{"compound": "whewellite (CaC2O4·H2O)", "method": "r²SCAN+rVV10", "ΔHf [eV per atom]": -1.74}
{"compound": "Al3RhS6", "space_group": "R-3, No. 148", "method": "r²SCAN", "r2SCAN Eg w/o SOC [eV]": 1.27}
{"compound": "SmCH", "space_group": "C2/m", "method": "r²SCAN", "ε″ (interband, 0.5 eV)": 28, "ε″ (interband, 0.75 eV)": 27, "ε″ (interband, 1 eV)": 24, "ε″ (interband, 1.25 eV)": 17, "ε″ (interband, 1.5 eV)": 14, "ε″ (interband, 2 eV)": 9.4}
{"compound": "AgCuCdSnSe4", "space_group": "I-4", "method": "r²SCAN+rVV10", "avg. Bader vol. (Ag) [Å³]": 23.4, "avg. Bader vol. (Cu) [Å³]": 15.6, "avg. Bader vol. (Cd) [Å³]": 21.8, "avg. Bader vol. (Sn) [Å³]": 22.1, "avg. Bader vol. (Se) [Å³]": 30.9}
{"compound": "KLaSnSe4", "space_group": "P21, No. 4", "method": "r²SCAN+rVV10", "E_hull [meV atom⁻¹]": 20, "cohesive energy [eV per atom]": 4.16, "crystal density [g/cm^3]": 4.66, "ΔEf with SOC [eV per atom]": -1.384}
{"compound": "SrNi3(CO3)4", "space_group": "R32, No. 155", "method": "r²SCAN+U", "Vzz at the Sr nucleus [×10²¹ V/m²]": -5.32, "EFG asymmetry parameter η at the Sr site": 0.00, "magnitude of e²qQ/h at the Sr site [MHz]": 39.2, "highest-frequency Sr NQR line [MHz]": 6.54, "Vzz at the Ni nucleus [×10²¹ V/m²]": 1.09, "EFG asymmetry parameter η at the Ni site": 0.04}
{"compound": "Ca6Ag2In", "space_group": "Immm, No. 71", "method": "r²SCAN", "maximum ρλ over the transport axes [×10⁻¹⁶ Ω m²]": 52.7}
{"compound": "ZnAu2O4", "space_group": "I41/amd, No. 141", "method": "r²SCAN shifted to the HSE06 gap", "refractive index at 589 nm (E ⊥ c)": 2.55, "refractive index at 589 nm for light polarized along c": 1.99}